r2SCAN meta-GGA run on amorphous InGaZnO_x (In/Ga/Zn molar ratio 3/2/1), O atom (bonded to 1 In, 1 Ga and 2 Zn; 2.75 Å from the defect) at interstitial H (charge -1; as H on metal; nearest metals Zn at 1.7 Å, Zn at 1.8 Å, Ga at 3.1 Å, Zn at 3.1 Å and Ga at 3.2 Å) (remark: such values missed their lab check; a learned potential made the glass; usually not the lowest form at this charge) finished: electric quadrupole coupling constant C_Q of the O-17 nucleus = -3.11 MHz, asymmetry parameter η of the electric field gradient tensor = 0.33
r2SCAN+rVV10 run on hydroxylated α-Al2O3(0001) slab bearing 15.3 bridging OH per square nanometer of surface, gain peak (mostly the O-H stretch of hydrogen-bonded OH bonded to two Al; the higher in wavenumber of 2 such) in the infrared difference spectrum (after less before, reacting groups only, field normal to the surface, 20 cm-1 line width) of the step O-H* + SiCl4 → O-SiCl3* + HCl, simulation cell of 1.4 nm² (remark: not checked against measurements; the product may have lower forms) finished: ΔIIR gained per cell (equal-height single line) = 90 km/mol
HISS run on β-Si3N4 [P63/m], Tc on Si's site, net spin 3 μB at charge -4 and 2 μB at charge -5 (remark: one charge is never the lowest (negative U); an unsure charge correction; such values missed their lab check) finished: structural relaxation energy of the q = -4 state from the atomic positions of the q = -5 state = 0.62 eV, Huang–Rhys factor in charge state -4, starting from the geometry of charge state -5 = 9.3, effective vibrational quantum ħΩ at charge -4 along the generalized coordinate Q between charge states -4 and -5 = 54 meV, structural relaxation energy of the q = -5 state from the atomic positions of the q = -4 state = 0.61 eV, Huang–Rhys factor in charge state -5, starting from the geometry of charge state -4 = 9.1, effective vibrational quantum ħΩ at charge -5 along the generalized coordinate Q between charge states -4 and -5 = 54 meV
r2SCAN molecular dynamics run on InGaZnO4, recoiling O atom, layered, Ga/Zn-ordered structure, axes b < a < c, bonded to 3 In and 1 Zn, 182-atom cell at 0 K, kicked along [-0.12 -1 0.98], 48° from pointing at a bonded neighbour, on a line that passes 0.6 Å from the Ga atom 4.5 Å ahead (remark: may be off, as a trajectory didn't conserve energy well) finished: maximum displacement of the primary knock-on atom after a recoil of 15.7 eV = 3.82 Å
r2SCAN+rVV10 run on (101)-oriented alpha-cristobalite SiO2 with 4.9 Q3 Si-OH surface sites per nm², band of the bend of CH bonded to two C and Hf (mixed with the C-C stretch of CH bonded to two C and Hf; the 4th highest in wavenumber of 6 such; 4 modes per cell) at the reacting site before the step O-Hf(C5H5)2Cl* + H2O → O-Hf(C5H5)2(OH)* + HCl (earlier: HfCp2Cl2 binds at O-H and loses Cl as HCl), simulation cell of 1.6 nm² (remark: such values missed their lab check in r2SCAN+rVV10) finished: harmonic vibrational frequency of the band's lowest mode = 1028 cm⁻¹, harmonic vibrational frequency of the band's highest mode = 1043 cm⁻¹, harmonic IR band position for out-of-plane polarization = 1043 cm⁻¹, infrared absorption wavenumber (harmonic approx., in-plane field) = 1033 cm⁻¹
r2SCAN+rVV10 run on initially bare rutile TiO2(110), after replacing 7.8 O per nm² by S, cell area 1.15 nm² (remark: sensitive to the slab's thickness) finished: mean net atomic charge (Bader) of added S with 3 Ti neighbours = -0.91 e, d(S-Ti), mean for added S bonded to 3 Ti = 2.449 Å
binary-encounter-Bethe (BEB) theory on G0W0 levels//ωB97X-D3(BJ) run on gaseous RuCp2, name: bis(cyclopentadienyl)ruthenium (remark: not checked against measurements) finished: total electron-impact ionization cross section at 50 eV = 31.0 Å², total electron-impact ionization cross section at 70 eV = 32.2 Å², total electron-impact ionization cross section at 100 eV = 31.1 Å², total electron-impact ionization cross section at 200 eV = 24.4 Å², total electron-impact ionization cross section at 500 eV = 14.3 Å², total electron-impact ionization cross section at 1000 eV = 8.63 Å²
transition-state theory on RPBE with r2SCAN+rVV10's prefactor run on lone Mo adatom on the Ti-alloyed Cu(111) surface, with Ti in 25% of top-layer sites (remark: not checked against measurements; the added element's arrangement is assumed; the prefactor is assumed, and may be tenfold off) finished: exchange frequency per pathway with a surface atom at 25 °C = 4.6 s⁻¹, exchange frequency per pathway with a surface atom at 100 °C = 1200 s⁻¹, exchange frequency per pathway with a surface atom at 250 °C = 730000 s⁻¹, exchange frequency per pathway with a surface atom at 400 °C = 2.5e+07 s⁻¹